DFT results

## orthorhombic Tl2Zr3Mg3 (space group Amm2)
PBE results
electronic DOS in a window of about ±0.4 eV centered on the Fermi energy: 0.717 states/eV per atom

## tetragonal LaB4C2 (space group P4/mmm)
LDA results
electronic DOS in a window of about ±0.4 eV centered on the Fermi energy: 0.267 states/eV per atom

## trigonal Al3CuAg (space group P3m1), neutral Cu-on-Ag antisite defect, 30-atom cell
LDA results
electronic DOS in a window of about ±0.4 eV centered on the Fermi energy: 0.308 states/eV per atom

## HfSeTe, 2D form
RPBE results
electronic DOS in a window of about ±0.4 eV centered on the Fermi energy: 0.154 states/eV per atom

## monoclinic Al2Zr5C3 (space group C2/m), neutral C vacancy defect (site 1 of 2), 30-atom cell
PBE results
electronic DOS in a window of about ±0.4 eV centered on the Fermi energy: 0.428 states/eV per atom

## TaW5Mo2 (space group Pm), Fe substituting for W (next to 2 Mo and 6 W), 1 in 20
PBEsol results
electronic DOS in a window of about ±0.4 eV centered on the Fermi energy: 0.508 states/eV per atom
spin polarization near the Fermi level: 6.54 %
maximum site-projected spin moment: 2.161 μB

## hexagonal FeZr6TeS (space group P-6)
r2SCAN results
electronic DOS in a window of about ±0.4 eV centered on the Fermi energy: 0.781 states/eV per atom
ΔH_mix relative to Zr6FeTe2 (P-62m) and Zr6FeS2 (P-62m): 3.528 meV atom⁻¹

## tetragonal Al (space group I4/mmm), Ge on a lattice site, 1 in 36
r2SCAN results
electronic DOS in a window of about ±0.4 eV centered on the Fermi energy: 0.357 states/eV per atom

## orthorhombic GeSi4C (space group Imm2), neutral Si-on-Ge antisite defect, 30-atom cell
PBEsol results
electronic DOS in a window of about ±0.4 eV centered on the Fermi energy: 0.094 states/eV per atom

## hexagonal InNbLaC (space group P63mc), Al-for-In substitution, 25% Al
r2SCAN results
electronic DOS in a window of about ±0.4 eV centered on the Fermi energy: 0.590 states/eV per atom

## cubic PtLi2Sb (space group F-43m), Bi-for-Sb substitution, 1 in 8
PBE results
electronic DOS in a window of about ±0.4 eV centered on the Fermi energy: 0.299 states/eV per atom

## tetragonal Al6MoTi (space group P4/mmm), W-for-Ti substitution, under -1.2% of biaxial strain in the (001) plane, 1 in 4
r2SCAN results
electronic DOS in a window of about ±0.4 eV centered on the Fermi energy: 0.285 states/eV per atom

## ZrNiGeSi (space group Pm), Sb substituting for Si (4-fold site), 12.5% Sb
PBE results
electronic DOS in a window of about ±0.4 eV centered on the Fermi energy: 0.524 states/eV per atom

## tetragonal Al4Ag3 (space group I4/mmm), neutral Al vacancy defect (next to 4 Ag and 8 Al), 35-atom cell
LDA results
remark: doubtful
electronic DOS in a window of about ±0.4 eV centered on the Fermi energy: 0.332 states/eV per atom

## monoclinic Ni3PdGe2Si2 (space group Pm), Bi-for-Ge substitution (next to 2 Ge, 4 Ni and 2 Pd), 12.5% Bi
PBE results
electronic DOS in a window of about ±0.4 eV centered on the Fermi energy: 0.345 states/eV per atom

## monoclinic Ti4ZrHfN6 (space group C2/m), C-for-N substitution (next to 1 Hf, 3 Ti and 2 Zr), 16.7% C
TPSS results
electronic DOS in a window of about ±0.4 eV centered on the Fermi energy: 0.359 states/eV per atom